Computed values

Within PBEsol on HSE06 geometries, a zirconium–oxygen divacancy in ordered Hf0.5Zr0.5O2 (Pc, No. 7) (polar orthorhombic phase, Hf and Zr in alternate (001) planes, charge -1, spin 1/2, on the O site with 1 Hf and 2 Zr at a mean 2.11 Å, about C1 symmetry, nucleus: Zr with 8 O at 2.04 to 2.73 Å, 2.73 Å from the atom with the most spin) (remark: this charge is never the stable one; the isotropic part is numerically unsure by about 3 MHz; the isotropic part lacks core polarization) is found to have a ⁹¹Zr isotropic hyperfine coupling constant of 3.63 MHz.
A nitrogen interstitial defect in monoclinic ZrO2 (P21/c, No. 14) (charge -2, spin 1/2, about C1 symmetry, nucleus: Zr with 7 O at 2.08 to 2.40 Å and 1 N at 2.12 Å, 2.12 Å from the atom with the most spin) was studied in DD-PBE0 on HSE06 geometries (remark: this charge is never the stable one; the isotropic part is numerically unsure by about 3 MHz; the isotropic part lacks core polarization), where its ⁹¹Zr isotropic hyperfine coupling constant equals 11.8 MHz.